rhombohedral InGa2B2P5 in R3m by SCAN+rVV10 => volume per atom 18 Å3/atom
tetragonal ordered Cd0.5Hg0.5Se in I-42d by vdW-DF3-opt2 => volume per atom 29 Å3/atom